[TASK] N on O's site near the interface of amorphous HfO2 on amorphous In3GaZn2O8, 0.5 Å into the amorphous In3GaZn2O8 from interface 1, at a site bonded to 1 Ga + 1 Hf + 1 Zn (remark: one site in one model; shallow levels aren't counted; includes a wider rearrangement of the stack; a more oxidized form may be more stable): stable charge with the Fermi level at the VBM of amorphous In3GaZn2O8 = 5 e, stable charge with the Fermi level at the CBM of amorphous In3GaZn2O8 = -1 e
[HSE06] N on O's site with added H near the interface of amorphous Al2O3 on amorphous In3GaZn2O8, 0.1 Å into the amorphous In3GaZn2O8 from interface 1 (remark: one site in one model; shallow levels aren't counted; the passivant doesn't stay bonded at the defect; includes a wider rearrangement of the stack; a more oxidized form may be more stable; its depth differs with its charge): stable charge with the Fermi level at the VBM of amorphous In3GaZn2O8 = 6 e, stable charge with the Fermi level at the CBM of amorphous In3GaZn2O8 = 0.00 e